Simulation summary

| Formula | Symmetry | System | Method | Electron work function [eV] |
|---|---|---|---|---|
| Pd5Au7 | - | thin (100)-oriented layer, approximately 13 Å in thickness, {10-12}-oriented in the parent hexagonal frame, cadmium in place of the outermost gold | HISS | 4.75 |
| Au3Cu | P63/mmc, No. 194 | (10-10)-oriented surface, 9.7 Å slab | WC | 5.07 |
| rubidium hyperoxide | C2/c, No. 15 | (010)-oriented surface, 6.8 Å slab | TASK | 3.30 |
| Au2Ag12In5 | - | (100) film, about 13 Å thick (on the ordered crystal's own axes), with Sn for the outermost In | HSE | 4.35 |